Calculated properties

r2SCAN meta-GGA run on Co2OCl2 (Fddd) finished: maximum altermagnetic splitting ΔE_max = 0.31 eV, average altermagnetic spin splitting = 0.050 eV, E(lowest non-altermagnetic order) − E(lowest altermagnetic order) = 54.8 meV per magnetic atom
r2SCAN+U run on K₂NiO₃ (C2/c, no. 15) finished: formation energy per atom = -1.2 eV atom⁻¹
r2SCAN+rVV10 run on Fr₄Pd₂Br₅Cl₃ (Pmm2, no. 25) finished: mass density = 4.69 g/cc, E_hull (compound itself excluded from the hull) = 21 meV per atom
r2SCAN+rVV10 run on Tl₂ReI₆ (Fm-3m, no. 225) finished: largest atom-resolved magnetic moment = 2.05 μ_B, magnetic polarization J = 0.00 T, energy advantage of parallel spin alignment over the best alternative arrangement = -30.6 meV per magnetic atom
DFT (PBE) run on TaMnNi₂ (I4/mmm, no. 139) finished: formation energy per atom = -0.2 eV atom⁻¹
HSE06 hybrid DFT run on Rb₂KAlF₆ (Fm-3m, no. 225) finished: mean atomic volume = 17 Å3/atom
r2SCAN meta-GGA run on TaIrSi (P-62m) finished: net spin moment = 0.0 μ_B/atom
DFT (PBE) run on RbCaBi (P4/nmm, no. 129) finished: calculated direct band gap = 0.99 eV
r2SCAN+U run on Na₃Ni₄O₈ (P2/m, no. 10) finished: mass density = 4.66 g/cc, E_hull (compound itself excluded from the hull) = 11 meV per atom, total density of states (TDOS) at EF = 0.09 per eV per atom
r2SCAN meta-GGA run on OsGeP₄ (C2/c, no. 15) finished: mass density = 6.56 g/cc, E_hull (compound itself excluded from the hull) = 64 meV per atom, cohesive energy per atom = 4.58 eV atom⁻¹
r2SCAN meta-GGA run on LiV2Cl6 (Pnnm) finished: mass density = 2.91 g/cc, E_hull (compound itself excluded from the hull) = 14 meV per atom, cohesive energy per atom = 3.83 eV atom⁻¹, total density of states (TDOS) at EF = 0.32 per eV per atom
r2SCAN meta-GGA run on Fe₂As₂O₇ (P1, no. 1) finished: largest atom-resolved magnetic moment = 3.57 μ_B, magnetic polarization J = 0.00 T, energy advantage of parallel spin alignment over the best alternative arrangement = -253 meV per magnetic atom
r2SCAN meta-GGA run on Hf₃B₈ (Fmmm, no. 69) finished: net spin moment = 0.0 μ_B/atom
r2SCAN meta-GGA run on GdIrSi (Pnma, no. 62) finished: mass density = 11.51 g/cc, E_hull (compound itself excluded from the hull) = 10 meV per atom, cohesive energy per atom = 6.33 eV atom⁻¹, total density of states (TDOS) at EF = 0.33 per eV per atom
r2SCAN+rVV10 run on Al₂O₂ClF (P2₁, no. 4) finished: mass density = 2.21 g/cc, E_hull (compound itself excluded from the hull) = 155 meV per atom, cohesive energy per atom = 5.56 eV atom⁻¹
r2SCAN+rVV10 run on P (I4/mmm) finished: calculated electronic band gap = 0.0 eV; vs observed: P (black phosphorus): band gap 0.3 eV (multilayer)